Calculated properties

We ran LDA (rigid bands) on the Br–Si2Ge2–Br film doped with 6×10¹² e⁻/cm² and found that its Stark shift of the band gap is -138 meV.